S8 Ta2 V1 W1 (Pmm2)
functional: DFT (LDA)
remark: doubtful: it includes the strain energy of another functional's geometry
ΔH$_f$: -1.10 eV/atom